Computed values

We ran RPBE on Si substituting for Al at the Σ3 (111)[1-10] symmetric tilt grain boundary in CsCl-type IrAl (one solute atom per 0.62 nm²) (remark: not checked against measurements) and found that its energy of the solute at its most stable segregation site minus that on a substitutional site in bulk IrAl is -0.94 eV.